C₂H₆O₂ in P2₁2₁2₁, No. 19, self-trapped hole polaron; r²SCAN+rVV10; polaron binding energy: 1.12 eV; energy level above the valence band maximum: 2.93 eV; lattice deformation energy: 1.81 eV; hopping energy barrier E_hop: 0.66 eV
chalcopyrite CdGeAs₂, self-localized electron; r²SCAN+rVV10 (remark: no self-trapped carrier was found); polaron binding energy: 0.00 eV
AgDy₃GeS₇ in P6₃, No. 173, self-localized electron; r2SCAN meta-GGA; polaron binding energy: 0.19 eV; trap level below the conduction band edge: 0.77 eV; lattice deformation energy: 0.58 eV
ordered Hg₀.₇₅Cd₀.₂₅S in Pmn2₁, No. 31, self-trapped hole polaron; r²SCAN+rVV10 (remark: no self-trapped carrier was found); polaron binding energy: 0.00 eV
Y2ZnS4 in Pnma, self-trapped electron; r2SCAN meta-GGA (remark: no self-trapped carrier was found); polaron binding energy: 0.00 eV
ZnMg₂N₂ in I4/mmm, No. 139, self-trapped hole polaron; r2SCAN meta-GGA (remark: no self-trapped carrier was found); polaron binding energy: 0.00 eV
titanite (TiCaSiO₅) in C2/c, No. 15, self-localized electron; r2SCAN meta-GGA; polaron binding energy: 0.60 eV; trap level below the conduction band edge: 1.57 eV; lattice deformation energy: 0.97 eV; hopping energy barrier E_hop: 0.17 eV
GeIrSe in P2₁, No. 4, self-trapped hole polaron; r2SCAN meta-GGA (remark: no self-trapped carrier was found); polaron binding energy: 0.00 eV
Mg₄P₆N₁₂S in I-43m, No. 217, self-localized electron; r2SCAN meta-GGA; polaron binding energy: 0.05 eV; trap level below the conduction band edge: 2.62 eV; lattice deformation energy: 2.57 eV; hopping energy barrier E_hop: 0.05 eV
IrPS in P2₁3, No. 198, self-trapped hole polaron; r2SCAN meta-GGA (remark: no self-trapped carrier was found); polaron binding energy: 0.00 eV
Sm2Ti2O5S2 in I4/mmm, self-trapped hole; r2SCAN meta-GGA (remark: no self-trapped carrier was found); polaron binding energy: 0.00 eV
CdLi₂SiS₄ in Pmn2₁, No. 31, self-trapped hole polaron; r2SCAN meta-GGA; polaron binding energy: 0.21 eV; energy level above the valence band maximum: 0.82 eV; lattice deformation energy: 0.61 eV; hopping energy barrier E_hop: 0.14 eV
Sn₃In₄O₁₂ in P1, No. 1, self-trapped hole polaron; r2SCAN meta-GGA; polaron binding energy: 0.64 eV; energy level above the valence band maximum: 1.59 eV; lattice deformation energy: 0.95 eV
Sc2(SeO3)2(SeO4) in P21/c, self-trapped hole; r2SCAN meta-GGA; polaron binding energy: 0.85 eV; energy level above the valence band maximum: 2.11 eV; lattice deformation energy: 1.26 eV; hopping energy barrier E_hop: 0.43 eV
Ba₃BO₃P in P6₃/mmc, No. 194, self-trapped hole polaron; r2SCAN meta-GGA (remark: no self-trapped carrier was found); polaron binding energy: 0.00 eV
MoTeO₆ in R-3, No. 148, self-trapped hole polaron; r2SCAN meta-GGA; polaron binding energy: 0.51 eV; energy level above the valence band maximum: 1.50 eV; lattice deformation energy: 0.99 eV; hopping energy barrier E_hop: 0.14 eV